Computed values

When the (0 1 0) facet of ordered Ga$_{1.5}$Al$_{0.5}$Se$_{0.5}$Te$_{2.5}$ [Cm] (film 8.3 angstroms in thickness) is calculated with WC (remark: doubtful: it includes the strain energy of another functional's geometry), the surface formation energy is 0.30 J m-2.
When the (0 0 1) facet of Y$_{2}$AgSe [Cmcm] (film 8.3 angstroms in thickness) is calculated with LDA (remark: doubtful: it includes the strain energy of another functional's geometry), the surface formation energy is 1.35 J m-2.